Calculated properties

formula, case, functional, "shortest interfacial Zr-O bond, adsorbate Zr to substrate O [Å]", "shortest interfacial N-Zn bond, adsorbate N to substrate Zn [Å]", largest change in Zr-N bond length on adsorption [Å], largest change in C-N bond length on adsorption [Å], largest change in C-H bond length on adsorption [Å]
Zr(NMe2)4 adsorbed on bare wurtzite ZnO(10-10), "coverage 0.54 per nm², intact", r²SCAN+rVV10, 2.18, 2.01, 0.343, 0.035, -0.018